Compound & Symmetry & Method & Result & experiment \\
\hline
Y2PdAl8 & P4/mmm & r2SCAN meta-GGA & density of states at the Fermi level 0.26 per eV per atom & - \\
silica & Imma & r2SCAN meta-GGA & E above hull 21 meV atom⁻¹; cohesion energy 6.45 eV atom⁻¹; D_calc 1.80 g/cm³ & SiO2 (hexagonal): density 2650 kg/m³ (298 K); SiO2 (α-tridymite): cohesive energy 6.3675 eV per atom (0 K) \\